## ScZr9O20 [P1]
r2SCAN meta-GGA results
average volume per atom: 11.3 Å3/atom

## ordered Mg0.2Cd0.8O [I-4]
HSE06 + SOC results
σ/τ at zero doping and T = 900 K: 0.00049 ×10¹⁸ per Ω m s